rhombohedral NaCoSeS (R3m); r2SCAN shifted to the HSE06 gap; long-wavelength limit of the optical refractive index n∞ 3.01; ion-clamped dielectric constant 9.05; index of refraction at 589 nm 3.79; birefringence Δn at long wavelengths 0.547; 589 nm birefringence 0.892; direct optical absorption onset E_onset at 1 μm⁻¹ 2.24 eV
tetragonal LiMnF4 (I41md); r2SCAN+U; basal-plane hole effective mass 3.6 mₑ; hole effective mass along the c axis 4.5 mₑ
triclinic UTa2OS6Cl6 (P-1); r2SCAN+rVV10; m*h,a 32 mₑ
trigonal ordered Ta0.25Nb0.75Zn2 (P3m1); DFT-r2SCAN; principal EFG component Vzz at the Ta site -3.38 ×10²¹ V/m²; EFG asymmetry parameter η at the Ta site 0.00; absolute value of eQV_zz/h at the tantalum nucleus 259 MHz; highest zero-field quadrupole resonance frequency of the Ta nuclei 55.6 MHz
triclinic C15H13NO7S (P-1); DFT-HSE06; calculated direct band gap 3.15 eV; calculated band gap in the presence of spin-orbit coupling 3.10 eV
hexagonal Sc2Ga (P63/mmc); DFT-r2SCAN; absorptive part of the interband relative permittivity at 0.5 eV 20; absorptive part of the interband relative permittivity at 0.75 eV 15; absorptive part of the interband relative permittivity at 1 eV 23; absorptive part of the interband relative permittivity at 1.25 eV 32; absorptive part of the interband relative permittivity at 1.5 eV 25; absorptive part of the interband relative permittivity at 2 eV 16
monoclinic Sc6C2PSe3 (C2/m); DFT-r2SCAN; reflectivity for light of wavelength 450 nm 35 %; reflectivity for light of wavelength 550 nm 39 %; reflectivity for light of wavelength 633 nm 38 %; reflectivity for light of wavelength 650 nm 38 %
orthorhombic RbBeRhSe3 (Cmcm); DFT-HSE06; calculated direct band gap 1.01 eV; calculated band gap in the presence of spin-orbit coupling 0.95 eV
Co2NiPd (P4/nmm); DFT-r2SCAN; minimum Co–Co interatomic distance 2.43 Å; first-neighbor distance r(Co–Ni) 2.48 Å; minimum Pd–Pd interatomic distance 2.57 Å
orthorhombic Ba3NpN4 (Pmn21); DFT-r2SCAN; electron density-of-states effective mass 5.1 mₑ; effective conduction band density of states (300 K) 2.9e+20 per cm³; splitting between the lowest CB and the next like-spin CB 0.04 eV; effective mass (holes) 0.89 mₑ; hole density-of-states effective mass 1.1 mₑ; effective density of states in the valence band at 300 K 3.1e+19 per cm³
PbUSn2S6 (R3); DFT-HSE06; calculated band-gap energy 1.3 eV
RhTe6Cl3 (R-3c); r2SCAN+rVV10; number of electrons in occupied 4d states per Rh atom 8.3; rhodium 4d band centre (filled states only, valence band top at zero) -2.48 eV; number of electrons in occupied 5s states per Te atom 1.9; tellurium 5s band centre (filled states only, valence band top at zero) -11.12 eV; number of electrons in occupied 5p states per Te atom 3.8; tellurium 5p band centre (filled states only, valence band top at zero) -3.10 eV
monoclinic CrGeS3 (P21/m); r2SCAN+rVV10; largest sphere-integrated spin magnetisation 2.71 μ_B
orthorhombic La2MnRu2 (Immm); DFT-r2SCAN; principal EFG component Vzz at the La site 5.76 ×10²¹ V/m²; EFG asymmetry parameter η at the La site 0.16; absolute value of eQV_zz/h at the lanthanum nucleus 28.7 MHz; highest zero-field quadrupole resonance frequency of the La nuclei 6.13 MHz; principal EFG component Vzz at the Mn site 9.45 ×10²¹ V/m²; EFG asymmetry parameter η at the Mn site 0.42
hexagonal Y3IrPd2Al3 (P-62m); DFT-r2SCAN; electronic density of states N(EF) with SO coupling 0.53 per eV per atom
rhombohedral Pa2O4S (R-3m); r2SCAN shifted to the HSE06 gap+SOC; refractive index at 589 nm (E ⊥ c) 3.25; refractive index n in the crystallographic c direction at λ = 589 nm 3.20